First-principles data

A (111)-oriented surface of Heusler Cu2HfAl (Fm-3m, no. 225) (Hf-terminated, with Cu beneath) was studied in r2SCAN, where its work function Φ equals 3.27 eV.
A (100)-oriented surface of cubic Rh2ZnGe (Fm-3m, no. 225) (terminated by a half layer of ZnGe, with 2 Rh beneath) was studied in r2SCAN, where its work function Φ equals 4.30 eV.
A (001)-oriented surface of orthorhombic BiGe4Te5 (Immm, no. 71) (BiTe-terminated, with Ge beneath) was studied in r2SCAN+rVV10, where its work function Φ equals 4.29 eV.
A (101)-oriented surface of tetragonal BaRu2P2 (I4/mmm, no. 139) (terminated by a half layer of Ba, with Ru beneath) was studied in r2SCAN, where its work function Φ equals 2.88 eV.
The (101) surface of BaCu5AgP2 (P4/mmm) (ending in Cu over Ag) was studied in r2SCAN, where its work function Φ equals 4.26 eV.
A (001)-oriented surface of orthorhombic BaNi2Ge (Pmmn, no. 59) (Ba-terminated, with Ni2Ge beneath) was studied in r2SCAN, where its work function Φ equals 1.59 eV.
The (100) surface of Sr4Ca3Mg (P4/mmm) (ending in Ca2Mg (out of Ca3Mg) over 4 Sr) was studied in r2SCAN, where its work function Φ equals 2.90 eV.
A (111)-oriented surface of cubic MnAl10 (Fd-3m, no. 227) (terminated by 3 Al, with MnAl3 beneath) was studied in r2SCAN, where its work function Φ equals 4.35 eV.